Computed values

According to hybrid DFT (HSE06), P on S's site in zinc-blende ZnS (F-43m) (net spin 0 μB at charge +3 and 1 μB at charge +2) (remark: it has rearranged away from the named sites; one charge is never the lowest (negative U); one vibration describes it poorly; such barriers missed their lab check, and real ones can be far lower) has a classical capture barrier from the configuration-coordinate curves (hole capture at charge +2) of 0.67 eV.

According to BEEF-vdW on rescaled rev-vdW-DF2 geometries, F in-diffusion at θ-CuAl₂(001) (Al termination) (1.4 F/nm², most stable surface site → most stable subsurface site within the top 2.15 Å) (remark: not checked against measurements; not fully relaxed) has an overall barrier (without zero-point energy) of 2.27 eV.

According to rev-vdW-DF2, CF3C(O)CCO adsorbed on Rh(100) has a net Bader charge on the adsorbate of -0.92 e, a work function change on adsorption (one adsorbate per 1.16 nm²) of 0.56 eV and a highest harmonic wavenumber of the adsorbate of 1619 cm-1.

At the DFT (r2SCAN) level, an O atom (bonded to 1 In and 2 Ga; 3.07 Å from the defect) at an O vacancy (charge +2; the missing O was bonded to 3 In; nearest metals In at 2.2 Å, In at 2.4 Å, In at 2.7 Å, Ga at 2.8 Å and Zn at 3.3 Å) in amorphous In-Ga-Zn oxide (In:Ga:Zn = 2:3:1) (remark: not checked against measurements; a learned potential made the glass; without the cell's charged background, about 0.2 eV higher per unit of positive charge; with the core hole its sign may differ) shows an initial-state O 1s binding-energy shift (relative to its element's mean in the defect-free film) of 0.21 eV and an initial-state O 1s binding-energy shift (relative to the same atom without the defect) of 0.34 eV.

At the r2SCAN molecular dynamics level, the recoil ejection of HfCl from the surface of monoclinic HfO₂(-111), initially bare, with 3.1 HCl per nm² added (outward normal recoil of the entire HfCl group, E = 25.35 eV (5 Hf-O bonds to the substrate, Hf depth 2.47 Å from the topmost atom), 1.31 nm² lateral cell, 0 K, 1 trajectory, ejected fragment = kicked atoms + ligands carried along − any that split off) shows a rise of the departing fragment (at 277.3 fs) of 6.51 Å and a rise of the departing fragment (at 317.8 fs) of 7.01 Å.

According to LAK on r2SCAN geometries, an O atom (bonded to 3 Ga; 1.62 Å from the defect) at an O vacancy holding two H (charge +2; as one H on metal and a hydroxyl; the missing O was bonded to 2 In and 1 Ga; nearest metals Ga at 1.9 Å, In at 2.3 Å, In at 2.4 Å, In at 3.4 Å and Ga at 3.5 Å) in amorphous In-Ga oxide (In:Ga = 1:2) (remark: such values missed their lab check; a learned potential made the glass; includes a lasting rearrangement of the glass) has a quadrupole coupling C_Q of ¹⁷O of 3.37 MHz.

At the PBEsol on rescaled r2SCAN geometries level, a free-standing (0001) nanofilm (thickness 0.71 nm) of WC (P-6m2, No. 187) (conduction along [1-100] at 300 K, ordered array of 6.8 hydrogen adatoms per nm² on the upper face of 5 atomic layers ending in tungsten on both sides) (remark: not checked against measurements) shows a ballistic conductance per width (Fermi level shifted by -0.2 eV) of 5.90 G₀/nm, a ballistic conductance per width (Fermi level shifted by -0.1 eV) of 6.47 G₀/nm, a ballistic conductance per width (Fermi level shifted by +0.1 eV) of 6.50 G₀/nm and a ballistic conductance per width (Fermi level shifted by +0.2 eV) of 6.05 G₀/nm.

According to ωB97M-V/C-PCM//B3LYP-D4, Si–Si bond cleavage by water in the Si cluster model Si(OH)₃-Si(SiH₃)₃ in the aqueous phase (associative mechanism, in pure water, 3 extra water molecules treated explicitly) (remark: this method missed its lab check; in ωB97M-V/SMD it lies below a neighboring minimum, so is no barrier from that side) has a Gibbs energy of the first transition state relative to the separated reactants (Si-O forms, 25 °C) of 57.1 kJ/mol.

According to hybrid DFT (HSE06), phosphorus incorporated on the magnesium sublattice in ordered Mg₀.₇₅Cd₀.₂₅Te (P-43m, No. 215) (alloy with ordered site occupancies) has a zero phonon line (hole capture at charge 0) of 1.54 eV, a relaxation energy (hole capture at charge 0) of 0.82 eV, a mean phonon energy (hole capture at charge 0) of 23 meV, a lower bound on the Huang Rhys factor (hole capture at charge 0) of 36.5, a classical barrier to nonradiative capture (hole capture at charge 0) of 0.16 eV and an emission peak if radiative (hole capture at charge 0) of 0.72 eV.

According to DFT (r2SCAN), Si on Ga's site with added H near the interface of Al2O3 on Al0.25Ga0.75N(0001) (3.4 Å into the Al0.25Ga0.75N from interface 1, the Ga face, (0001), of Al0.25Ga0.75N against Al2O3) (remark: one site in one model; not checked against measurements) has a binding energy (positive if bound) relative to interstitial H 5.0 Å into the Al0.25Ga0.75N (Fermi level at the CBM of Al0.25Ga0.75N) of 0.49 eV.

According to r2SCAN on r2SCAN+rVV10 geometries, one H2O molecule in glassy Nb₂O₅ (remark: not checked against measurements; a learned potential made the glass; for the intact gas, which may also react with the glass; in some cells one of the path's saddles is unconfirmed, so the barrier may be too low, or a lower path may be missing, or what the saddle joins is unconfirmed, or the barrier is only a lower bound for its path, or the energy may include a settling of the glass) has a barrier to permeation (highest point of the easiest path through the glass, relative to the free gas, median over 5 cells) of 0.33 eV.

At the r2SCAN ΔSCF on HSE06+D3(BJ) geometries level, a W atom (bonded to 1 H at 2.05 Å and 5 Se at 2.50 to 2.53 Å; bonded to the added H; 3.1 Å into the monolayer WSe2 from the other interface) at a Se vacancy with added 2 H (charge +2; 1.3 Å into the monolayer WSe2 from the interface) in a stack of amorphous HfO2 on monolayer WSe2 (remark: atoms' shifts narrowly missed their lab check; one small model of the interface) shows a core-level W 4f binding-energy shift (relative to the mean line inside the monolayer WSe2 without the defect) of 0.68 eV.

At the HSE06 on r2SCAN+rVV10 geometries level, Na-for-Zn substitution at the (21-30) 180° domain wall of wurtzite-structure ZnO (IDB*-type boundary kinked every 2½ cells, advancing by displacement of its kinks, defect in the -1 charge state, 89 Å² of wall per defect) (remark: not checked against measurements; uncorrected for its images' field, which can attract the wall) shows a barrier for the wall to step through the defect (easier direction) of 0.417 eV, a barrier for the wall to step through the defect (harder direction) of 0.421 eV, a highest overall climb for the wall to pass the defect (easier direction) of 0.619 eV and a highest overall climb for the wall to pass the defect (harder direction) of 0.672 eV.

At the r2SCAN+rVV10//rev-vdW-DF2 level, the step HCHO* → HCO* + H* on DMBD-precovered Ru(0001) (1.3 DMBD/nm²) (1.59 nm² cell, dmbd: 2,3-dimethylbutadiene) (remark: the same calculation in rev-vdW-DF2 missed its lab check on clean surfaces' barriers; the clean surface's cell may differ in width) shows an energy of the transition state less that on the clean surface, both relative to the gas of -0.04 eV.

At the r2SCAN+rVV10//rev-vdW-DF2 level, IrCl(CO)₃ adsorbed on Si-terminated IrSi(011) (axes b < a < c) precovered with 7.6 Cl per nm² (in-plane cell area 1.57 nm²) (remark: the same calculation in rev-vdW-DF2 missed its lab check on clean surfaces; a bond is so stretched that an adsorbate may be little more than its pieces; the layer rearranges into a higher form than its reference, and a lower one may exist; an adsorbed state may be short-lived; it may split as it lands) shows an adsorption energy (negative if bound) of -1.00 eV and a change in adsorption energy from the clean surface (positive if weaker) of 2.44 eV.

At the PBEsol ΔSCF on r2SCAN+rVV10 geometries level, a surface O atom (bonded to H and 2 La, and to Hf of the adsorbate; 0.1 Å below the adsorbate-free surface's top heavy atom) beside the adsorbed product of the step O-Hf(C5H5)(NMe2)2* + H2O → O-Hf(C5H5)(NMe2)(OH)* + HNMe2 (earlier: HfCp(NMe2)3 binds at O-H and loses NMe2 as HNMe2) on hydroxylated h-La₂O₃(0001) with 10.0 OH nm⁻² (at a coverage of 0.83/nm²) (remark: its lab check passed, but had no case like this; one of several forms of this termination; the surface is metastable, as it has a lower form; the substrate's O line converged slowly; the product may have lower forms; a little less sure, as it converged slowly) shows a core-level O 1s binding-energy shift (relative to the substrate's own line) of 2.49 eV.